| compound | symmetry | case | method | remark | isotropic ¹⁴N hyperfine coupling a [MHz] | axial ¹⁴N hyperfine coupling b (A∥ = a + 2b) [MHz] |
|---|---|---|---|---|---|---|
| wurtzite AlN | P6_3mc | nickel incorporated on the aluminum sublattice, charge 0, spin 3/2, about C3v symmetry, nucleus: N with 3 Al at 1.88 Å and 1 Ni at 1.95 Å, 1.95 Å from the atom with the most spin, mean of 4 alike | r2SCAN on HSE06 geometries | in a test radical the isotropic part was over 25% off the all-electron value | 9.62 | 2.72 |